| compound | system | functional | remark | result |
|---|---|---|---|---|
| SiO2(101) (α-cristobalite, 4.9 single silanols/nm²) | reaction O-Si(SiCl3)Cl(OH)* + H2O → O-Si(SiCl3)(OH)2* + HCl (co-reactant's ligand exchange; following O-H* + Si2Cl6 → O-Si(SiCl3)Cl2* + HCl and then O-Si(SiCl3)Cl2* + H2O → O-Si(SiCl3)Cl(OH)* + HCl; the grafted Si is bonded to one O of the surface; SiCl3 = trichlorosilyl), calculated in a cell of 1.63 square nanometers | HSE06-D3(BJ)//r2SCAN+rVV10 | not checked against measurements | binding energy of the reactant to the surface (negative if bound) -0.75 eV; reaction energy after byproduct desorption, relative to the separated reactants 0.00 eV; final-state energy with the by-product desorbed, referenced to the isolated reactants (best site found) -0.05 eV; E(adsorbed products before desorption) − E(separated reactants) -0.40 eV; energy of desorption of the volatile reaction product 0.39 eV |
| β-Si3N4(10-10) with a mixed termination of 4.5 NH2 nm⁻² and 4.5 NH nm⁻² | etch step (*N)2Si(OH)2 + H2O(g) → (*N)Si(OH)3 + *NH (H2O breaking the Si-N back bond, with a neighbouring group of the surface as the proton's relay; once the site has reacted with 1 H2O), computational cell spanning 1.32 nm² in the surface plane | r2SCAN+rVV10 | not checked against measurements | adsorption energy ΔE_ads of the unreacted species (more negative = more strongly bound) -0.66 eV; relative energy of the product (separated reactants = 0) -0.35 eV; ΔE_rxn (separated reactants → product, best site found) -0.57 eV |
| bare HfO2(-111) slab of the monoclinic polymorph | reaction GaEt3 → GaEt2* + Et* (dissociative adsorption), cell cross-section 1.31 nm² parallel to the surface | ωB97M-V//r2SCAN+rVV10 | not checked against measurements | E_ads of the unreacted molecule (negative = bound) -1.95 eV; product energy referenced to the separated reactants -1.48 eV; reaction energy ΔE, separated reactants → product, at the most favorable site found -1.75 eV |
| (10-10) surface of AlN with one NH2 group on each outermost aluminum atom and one hydrogen atom on each outermost nitrogen atom | reaction N-H* + SiH2(NEt2)2 → N-SiH2(NEt2)* + HNEt2 (first ligand exchange), calculated in a cell of 0.93 square nanometers | r2SCAN+rVV10 | not checked against measurements | binding energy of the reactant to the surface (negative if bound) -0.79 eV; reaction energy after byproduct desorption, relative to the separated reactants -0.29 eV; final-state energy with the by-product desorbed, referenced to the isolated reactants (best site found) -0.51 eV; E(adsorbed products before desorption) − E(separated reactants) -0.83 eV; energy of desorption of the volatile reaction product 0.54 eV |
| H-covered Ge(111) | reaction SnCl2(g) + H* → SnHCl2* (insertion in a surface bond) at a surface Ge atom, cell cross-section 1.25 nm² parallel to the surface | RPBE//r2SCAN+rVV10 | not checked against measurements | E_ads of the unreacted molecule (negative = bound) 0.03 eV; product energy referenced to the separated reactants 0.18 eV |
| hydroxylated wz-ZnO(0001) with 5.6 bridging OH per nm² | reaction O-H* + Ti(OiPr)4 → O-Ti(OiPr)3* + iPrOH (first ligand exchange), cell cross-section 1.08 nm² parallel to the surface | r2SCAN+rVV10 | not checked against measurements; the polar slab has an unscreened field | E_ads of the unreacted molecule (negative = bound) -2.74 eV; net reaction energy including product desorption, from separated reactants to separated products -1.78 eV; energy of reaction from isolated reactants to adsorbed products, before any product desorbs -2.10 eV; desorption energy of the volatile product 0.32 eV |
| bare InP(110) | reaction H2O(g) → OH* + H* (dissociative adsorption; OH goes to the In atom and H to the P atom) at two bonded surface atoms (bare In and bare P), calculated in a cell of 1.47 square nanometers | HSE06-D3(BJ)//r2SCAN+rVV10 | not checked against measurements | binding energy of the reactant to the surface (negative if bound) -0.92 eV; final-state energy referenced to the separated reactants 0.62 eV; ΔE from the isolated reactants to the product at the lowest-energy site found -0.39 eV |
| Si0.5Ge0.5(100)-(2×1), with one F on each dimer atom | etch step F2(g) → F (on a further Si and a further Ge) + F (on a further Si), with the surface's Si-Ge parted (the first reaction of F2 near the Si-Ge dimer bond of (*GeF)(*Si)2SiF), near the site: one Ge that starts bonded to F at 1.75, Si at 2.40, Si at 2.47 and Ge at 2.44 Å, 1.22 nm² cell | RPBE//r2SCAN+rVV10 | not checked against measurements; one random arrangement of the alloy | adsorption energy ΔE_ads of the unreacted species (more negative = more strongly bound) 0.27 eV; relative energy of the product (separated reactants = 0) -4.70 eV |
| Si(110), with one F on each top Si atom | etch step (*Si)(*SiF)SiF2 + HCl(g) → (*Si)SiClF2 + *SiHF (HCl breaking the Si-Si chain bond; once the site has reacted with 1 F2), 1.25 nm² cell | HSE06-D3(BJ)//r2SCAN+rVV10 | not checked against measurements | adsorption energy ΔE_ads of the unreacted species (more negative = more strongly bound) -0.22 eV; relative energy of the product (separated reactants = 0) -0.34 eV |
| 2×2 In adatom structure of clean InN(0001) | reaction Al(CH3)3(g) → Al(CH3)2* + CH3* (dissociative adsorption; Al(CH3)2 goes to the In rest atom and CH3 to the In adatom) at an adatom and the nearest rest atom (bare In and bare In), cell cross-section 1.30 nm² parallel to the surface | RPBE//r2SCAN+rVV10 | not checked against measurements; its electronic state is in doubt | E_ads of the unreacted molecule (negative = bound) -0.07 eV; product energy referenced to the separated reactants 0.33 eV |
| fluorinated α-Al2O3(0001), with 15.3 F per nm² | ligand transfer F* + SiFCl3 → Cl* + SiF2Cl2, which hands Cl to a top Al atom (originally bonded to 3 O and 3 F), 1.37 nm² cell | rev-vdW-DF2//r2SCAN+rVV10 | not checked against measurements | adsorption energy E_ads prior to reaction, with negative values for exothermic adsorption -0.25 eV; ΔE (separated reactants → separated products, most stable surface structure found) 0.61 eV |